Simulation summary

r2SCAN meta-GGA gives orthorhombic ordered Hg0.5Zn0.5S (Pna2_1) a calculated lowest direct band-gap energy E_dir of 1.075 eV.
GGA-PBEsol gives orthorhombic Al2GaN3 (Immm) (-1.6% strain applied along the [010] axis) a frequency of the lowest Γ-point optical mode (negative values denote imaginary frequencies) of 183.8 cm-1, a lattice thermal conductivity (κxx + κyy + κzz)/3 at 300 K of 26.71 W/m-K and an average κL at 300 K (isotopically pure) of 26.91 W/m-K.
r2SCAN meta-GGA predicts that tetragonal Pb3La4SiO4 (I4mm) has a volume of 23.4 Å³/atom.
GGA-PBEsol gives cubic Pd2MgAs (Fm-3m) a frequency of the lowest Γ-point optical mode (negative values denote imaginary frequencies) of 94.90 cm-1.